Calculated properties

An oxygen vacancy defect next to a gallium-for-titanium substitution in rutile (TiO₂) (charge 0, spin 1/2, about C1 symmetry, nucleus: Ti with 6 O at 1.84 to 2.06 Å, 2.82 Å from the atom with the most spin) was studied in PBEsol on HSE06 geometries (remark: hardly checked against measurements for such a metal; the defect's images may have set the spin's place; the orbital term is left out, and may be large), where its axial ⁴⁷Ti hyperfine coupling b (A∥ = a + 2b) equals -1.65 MHz.

the antipolar Pbca phase of ZrO₂ with Sr substituted on 6.25% of the cation sites and 3.12% of the O sites vacant for charge compensation (clamped to the polar phase's (111) plane at 0% biaxial strain, in its own lowest orientation, one quasi-random Zr30Sr2O62 cell) was studied in HSE06 on r2SCAN+rVV10 geometries (remark: not checked against measurements), where its energy relative to the polar Pca21 film equals -17.5 meV per formula unit.

polar orthorhombic (Pca21) ZrO₂ with Ga on 6.25% of the cation sites and compensating vacancies on 1.56% of the O sites ((111) film at +1% biaxial strain, one quasi-random Zr30Ga2O63 cell, uniform polarization reversal with the polar and spacer layers swapping roles) was studied in GGA-PBEsol (remark: not checked against measurements), where its switching barrier equals 30.5 meV per formula unit, its energy of the reversed state relative to the start, with the dopants left in place equals 24.1 meV per formula unit and its spontaneous polarization (half the charge switched along c) equals 42.5 μC/cm².

Within HSE06 on r2SCAN geometries, an In atom (bonded to 6 O at 2.13 to 2.29 Å) in amorphous In-Ga-Zn-O (In:Ga:Zn = 3:2:1) (defect-free, quenched sample 5) (remark: such values missed their lab check, which had only other elements; a learned potential made the glass) is found to have a quadrupole coupling C_Q of ¹¹⁵In of -181 MHz.

Within r2SCAN ΔSCF, a Ti atom (bonded to 5 N at 2.03 to 2.14 Å and 1 O at 2.21 Å; bonded to the added O; 4.2 Å into the electrode from the electrode's outer plane) at O on N's site (4.2 Å into the electrode from the electrode's outer plane) in a stack of TiN(001)/a-Al₂O₃/TiN(001) MIM structure (remark: atoms' shifts narrowly missed their lab check; one small model of the interface; the stack has a lower, rebuilt form) is found to have a core-level Ti 2p binding-energy shift (relative to the same atom without the defect) of -0.03 eV.

Within PBEsol on r2SCAN+rVV10 geometries, a shorted MFM stack of RuAl(110)/o-Hf₀.₅Zr₀.₅O₂(001) (Pca21)/RuAl(110) (8 cation planes thick, ordered alloy, CsCl-type RuAl strained to fit the film, abrupt single-domain model, polarization counted from cubic fluorite, with 1 O added for each outermost cation at its top interface, polarized toward the top interface) (remark: not checked against measurements) is found to have a shift of the top interface's electron barrier from the stoichiometric interface's of -0.11 eV.

An O atom (bonded to 1 Ga and 3 Zn; 2.95 Å from the defect) at interstitial H (charge -1; as a hydroxyl; nearest metals Zn at 2.3 Å, Zn at 2.3 Å, Zn at 2.6 Å, Zn at 2.7 Å and In at 2.8 Å) in amorphous In-Ga-Zn-O (In:Ga:Zn = 1:3:6) was studied in r²SCAN (remark: such values missed their lab check; a learned potential made the glass; metals trap two of the electrons, and in HSE06 such forms are almost never as stable as charge +1), where its quadrupole coupling C_Q of ¹⁷O equals -1.58 MHz and its field-gradient asymmetry η equals 0.25.

Within HSE06 on r2SCAN geometries, a Zn atom (neighbours O at 1.96, 1.99, 2.12 and 2.43 Å; H at 1.62 Å; nearest metal Ga at 2.78 Å; 1.62 Å from the defect) at an O vacancy with one H 2.1 Å away (charge -1; as H on metal; the missing O was bonded to 1 Ga and 2 Zn; the metals nearest to the vacant site are Zn at 1.4 Å, Ga at 1.6 Å, Zn at 2.8 Å, Zn at 3.4 Å and Zn at 3.6 Å) in amorphous InGaZnO4 (remark: such values missed their lab check; a learned potential made the glass; metals trap two of the electrons, and in HSE06 such forms are almost never as stable as charge +1) is found to have a quadrupole coupling C_Q of ⁶⁷Zn of 20.2 MHz and a field-gradient asymmetry η of 0.75.

the surface reaction H₂O* → OH* + H* over Ru(0001) at a chd coverage of 1.9 per nm² (1.59 nm² cell, chd: 1,3-cyclohexadiene) was studied in r2SCAN+rVV10//rev-vdW-DF2 (remark: not checked against measurements), where its reaction energy (each species adsorbed separately) equals -0.66 eV.

The band of the rock of CH3 bonded to Si (mixed with the antisymmetric Si-C stretch of CH3 bonded to Si; the 2nd highest in wavenumber of 3 such; 2 modes per cell) at the reacting site after the step O-H* + SiMe3(NMe2) → O-SiMe3* + HNMe2 on hydroxylated bixbyite Y₂O₃(111) surface with 3.1 bridging OH/nm² (1.9 nm² cell) was studied in rev-vdW-DF2 (remark: such values missed their lab check in r2SCAN+rVV10; the product may have lower forms), where its harmonic wavenumber (intensity-weighted mean) equals 727 cm-1.

Within PBEsol on HSE06 geometries, an oxygen-on-nitrogen antisite next to a boron-for-silicon substitution in orthorhombic Si₂N₂O in Cmc2₁, orthorhombic (charge +1, spin 1/2, about C1 symmetry, nucleus: O with 2 Si at 1.61 to 1.66 Å, 2.73 Å from the atom with the most spin) is found to have an isotropic ¹⁷O hyperfine coupling a of -4.47 MHz, an axial ¹⁷O hyperfine coupling b (A∥ = a + 2b) of -4.50 MHz, a quadrupole coupling eQVzz/h of ¹⁷O of -4.94 MHz and a net spin on the atom (in its Voronoi cell) of 0.025 electrons.

A Si atom (bonded to 1 H at 1.46 Å and 3 O at 1.60 to 1.66 Å; bonded to the added H; 1.4 Å into the amorphous SiO2 from the interface) at interstitial H (charge -1; 1.5 Å into the amorphous SiO2 from the interface) in a stack of monoclinic HfO₂(001) film on an amorphous SiO₂ substrate was studied in r2SCAN ΔSCF on HSE06 geometries (remark: atoms' shifts narrowly missed their lab check; one small model of the interface; atoms move off their sites; the frozen core made Si's shifts 12% too large in test molecules), where its core-level Si 2p binding-energy shift (relative to the same atom without the defect) equals -0.97 eV.

the first transition state in the aqueous cleavage of the Ge-Cl bond of Ge(OH)3-Cl by HCl (3 further explicit waters, etchant at 1 mol/L, its parts already together, associative path; at this point: Ge-Cl forms) was studied in ωB97M-V/SMD//B3LYP-D4, where its Ge-Cl Wiberg bond order (bond to the leaving group) equals 0.79, its intrinsic atomic orbital charge on the central Ge equals 1.54 e, its intrinsic atomic orbital charge on the leaving Cl equals -0.39 e and its Ge-Cl Wiberg bond order (forming bond) equals 0.28.

Interstitial hydrogen next to a calcium-for-aluminum substitution in AlN (charge -1, spin 1/2, about Cs symmetry, nucleus: N with 4 Al at 1.88 to 1.92 Å, 2.16 Å from the atom with the most spin) was studied in PBEsol on HSE06 geometries (remark: this charge is never the stable one), where its isotropic ¹⁴N hyperfine coupling a equals 8.55 MHz, its axial ¹⁴N hyperfine coupling b (A∥ = a + 2b) equals 2.58 MHz, its quadrupole coupling eQVzz/h of ¹⁴N equals -0.14 MHz and its net spin on the atom (in its Voronoi cell) equals 0.048 electrons.

Within optB88-vdW//rev-vdW-DF2, the surface reaction CH₂CCHCHCHCHCC* → CCHCHCHCHCC* + CH₂* on θ-phase CuAl₂(101) (Al/Cu termination) (remark: the same calculation in rev-vdW-DF2 missed its lab check; a much lower path may exist) is found to have an activation barrier from the adsorbed reactant of 1.64 eV.

the elementary step Si₃H₈(ads) + I(ads) → SiH₃SiH₂SiH₂(ads) + HI(ads) on the Si-terminated (110) surface of Mo₅Si₃ was studied in harmonic transition-state theory on r2SCAN+rVV10//rev-vdW-DF2 (remark: the same calculation in rev-vdW-DF2 missed its lab check on barriers; a bond is so stretched that an adsorbate may be little more than its pieces; only an estimate, as no saddle converged; a reactant or product has no intact minimum), where its log10 of the backward rate constant in s⁻¹ (300 °C, per site at unit coverages) equals 10.0.

the third intermediate in the aqueous oxidation of the Ge-Si bond of GeH(OH)2-SiH3 (a cluster model of SiGe) by H2O2 with F⁻ (3 further explicit waters, etchant at 1 mol/L, its parts already together, multistep oxidation; at this point: with the bond broken and nothing in its place) was studied in ωB97M-V/SMD//B3LYP-D4, where its intrinsic atomic orbital charge on the central Ge equals 0.45 e and its intrinsic atomic orbital charge on the leaving Si equals 1.07 e.

Within CCSD(T)//ωB97X-D3(BJ), gaseous InPhCl2 (name: dichloro(phenyl)indium) (remark: not checked against measurements) is found to have a vertical ionization energy of 9.79 eV, an adiabatic ionization energy of 9.43 eV, a vertical electron affinity of 0.43 eV, an adiabatic electron affinity of 1.75 eV and an anion vertical detachment energy of 2.77 eV.

A niobium-for-hafnium substitution next to a carbon-for-oxygen substitution in m-HfO₂ (charge 0, spin 1/2, on the O site with 4 Hf at a mean 2.20 Å, about C1 symmetry, nucleus: O with 1 Nb at 2.03 Å and 2 Hf at 2.08 to 2.13 Å, 2.73 Å from the atom with the most spin) was studied in DD-PBE0 on HSE06 geometries (remark: this charge is never the stable one), where its isotropic ¹⁷O hyperfine coupling a equals -6.37 MHz, its axial ¹⁷O hyperfine coupling b (A∥ = a + 2b) equals -2.95 MHz, its quadrupole coupling eQVzz/h of ¹⁷O equals -1.72 MHz and its net spin on the atom (in its Voronoi cell) equals 0.017 electrons.

Within r2SCAN+rVV10, the reaction Si-O + H2S → Si-SH + H-O of one molecule with one Si-O bond in methylated silica glass (SiCOH) with three Si atoms per methyl group (simulation cell Si₃₀C₁₀O₅₅H₃₀) (at one 1.62 Å bond picked for a low transition state, with the attacked Si bonded to 4 O, and the leaving O to 2 Si at an angle of 122° to the bond, at the transition state) (remark: the glass is a bond-switching model) is found to have an imaginary wavenumber with the rest of the glass held still of 848 cm-1, a distance from the attacked Si to the leaving O of 1.81 Å, a distance from the attacked Si to the molecule's S of 2.42 Å, a distance from the molecule's S to the transferred H of 1.55 Å and a distance from the leaving O to the transferred H of 1.29 Å.

A surface Pd atom (bonded to 9 Pd, and to Cl of the adsorbate; level with the adsorbate-free surface's top heavy atom; one of 6 alike) beside reacted Cl2 (split into 2 × Cl (on Pd)) on bare Pd(111) (coverage 0.95 per nm²) was studied in r2SCAN+rVV10 (remark: other products may be lower), where its shortest bond length Pd-Pd equals 2.70 Å, its longest bond length Pd-Pd equals 2.90 Å and its bond length Pd-Cl (to the adsorbate) equals 2.43 Å.

Within LAK on r2SCAN geometries, an O atom (bonded to 1 In, 2 Ga and 1 Zn; 3.01 Å from the defect) at an O vacancy (charge +2; the missing O was bonded to 1 In, 1 Ga and 1 Zn; nearest metals Ga at 1.9 Å, Zn at 2.1 Å, In at 3.0 Å, In at 3.1 Å and In at 3.4 Å) in amorphous In-Ga-Zn-O (In:Ga:Zn = 1:2:1) (remark: such values missed their lab check; a learned potential made the glass; the structure isn't a minimum in HSE06; includes a lasting rearrangement of the glass; the sign means little, as η is near 1) is found to have a quadrupole coupling C_Q of ¹⁷O of -2.57 MHz.

Within rev-vdW-DF2, the Rh(CH₂CHCH₂)₃* + H* → Rh(CH₂CHCH₂)₂* + CH₃CHCH₂* step on the (111) surface of Rh (remark: this method puts whole depositions too far uphill) is found to have a reaction energy (each species adsorbed separately) of -1.59 eV.

Within PBEsol on rescaled r2SCAN geometries, a free-standing 3.15 nm thick (100) film of PtAl2 in Fm-3m (21 atomic layers, both faces Al-terminated, 300 K, current along [011]) (remark: not checked against measurements) is found to have a ballistic conductance per width of 30.6 G₀/nm, a ballistic conductance per cross-sectional area of 0.754 ×10¹⁵ S/m², a ratio to the bulk's ballistic conductance per area of 0.848 and a ratio to the bulk's conductivity (at the same constant relaxation time) of 0.758.

The band of the rock of CH3 bonded to Si (the highest in wavenumber of 3 such; 3 modes per cell) at the reacting site after the step SiMe3(NMe2) → SiMe3* + NMe2* on uncovered (111) face of aluminum (1.1 nm² cell) was studied in GGA-PBEsol (remark: such values missed their lab check in r2SCAN+rVV10; the product may have lower forms), where its harmonic wavenumber (intensity-weighted mean) equals 792 cm-1.

Within HSE06 on r2SCAN geometries, a Zn atom (neighbours O at 1.93, 2.03, 2.09 and 2.09 Å; H at 1.74 Å; nearest metal Zn at 3.04 Å; 1.74 Å from the defect) at interstitial H (charge -1; as H on metal; nearest metals Zn at 1.7 Å, In at 1.8 Å, Zn at 2.7 Å, Zn at 2.8 Å and Zn at 3.0 Å) in amorphous In-Ga-Zn-O (In:Ga:Zn = 2:1:3) (remark: such values missed their lab check; a learned potential made the glass; usually not the lowest form at this charge; includes a lasting rearrangement of the glass) is found to have a quadrupole coupling C_Q of ⁶⁷Zn of -8.7 MHz and a field-gradient asymmetry η of 0.52.

polar orthorhombic (Pca21) HfO2 with La on 6.25% of the cation sites and compensating vacancies on 1.56% of the O sites (clamped to the polar phase's (001) plane at 0% biaxial strain, in its own lowest orientation, one quasi-random Hf30La2O63 cell) was studied in HSE06 on r2SCAN+rVV10 geometries (remark: not checked against measurements), where its highest filled level relative to the polar Pca21 film's (aligned at the anions) equals 0.00 eV and its lowest empty level relative to the polar Pca21 film's (aligned at the anions) equals 0.00 eV.

Mg on Si's site next to interstitial O in β-Si3N4 in P63/m (charge -1, spin 1/2, about Cs symmetry, nucleus: N with 3 Si at 1.74 Å, 2.97 Å from the atom with the most spin) was studied in PBEsol on HSE06 geometries, where its isotropic ¹⁴N hyperfine coupling a equals 0.48 MHz, its axial ¹⁴N hyperfine coupling b (A∥ = a + 2b) equals 1.29 MHz, its quadrupole coupling eQVzz/h of ¹⁴N equals -2.22 MHz and its net spin on the atom (in its Voronoi cell) equals 0.022 electrons.

Within PBE0-D3(BJ)//ωB97X-D3(BJ), the gas-phase oxidative addition Ru(Me-amd)2(CO) + Si2H6 → Ru(Me-amd)2(SiH3)2(CO) (Me-amd: N,N'-dimethylacetamidinate) (remark: the same calculation in ωB97M-V missed its lab check on transition metals' reaction enthalpies; a species has a lower, rearranged form; the bond is only partly broken in the product) is found to have a reaction enthalpy at 298 K of -123.3 kJ/mol.

Within r²SCAN, an oxygen vacancy defect next to a germanium-for-aluminum substitution in α-Al₂O₃ in R-3c, rhombohedral (net spin 1 μB at charge +2 and 0 μB at charge +1) (remark: one charge is never the lowest (negative U); such barriers missed their lab check, and real ones can be far lower) is found to have a Marcus capture barrier (electron capture at charge +2) of 2.27 eV, a classical capture barrier from the configuration-coordinate curves (hole capture at charge +1) of 0.01 eV and a Marcus capture barrier (hole capture at charge +1) of 0.01 eV.

the surface reaction CH₃CH₂OH_ads → CH₃CH₂O_ads + H_ads on Ir(111) with 7.8 × 10¹⁴ cm⁻² of preadsorbed Cl (1.03 nm² cell) was studied in harmonic transition-state theory on rev-vdW-DF2 (remark: this method missed its lab check on clean surfaces' barriers; the layer rearranges into a higher form than its reference, and a lower one may exist; the search may have missed a lower arrangement of the layer), where its log10 of the forward rate constant in s⁻¹ (200 °C) equals -0.3, its log10 of the forward rate constant in s⁻¹ (300 °C) equals 2.0, its log10 of the forward rate constant in s⁻¹ (400 °C) equals 3.6, its log10 of the backward rate constant in s⁻¹ (300 °C, per site at unit coverages) equals 9.7 and its log10 of the reaction probability per collision from the gas (300 °C, if the layer doesn't block it) equals -9.7.

the reaction iPr-amd* → CH3CH(CH3)NCCH3* + CH3CH(CH3)N* on Al/Cu-terminated η2-CuAl(001) (axes b < c < a) (iPr-amd: N,N'-diisopropylacetamidinate) was studied in harmonic transition-state theory on rev-vdW-DF2 (remark: this method missed its lab check on barriers), where its log10 of the forward rate constant in s⁻¹ (200 °C) equals 1.1, its log10 of the forward rate constant in s⁻¹ (300 °C) equals 3.1, its log10 of the forward rate constant in s⁻¹ (400 °C) equals 4.5 and its log10 of the backward rate constant in s⁻¹ (300 °C, per site at unit coverages) equals 2.9.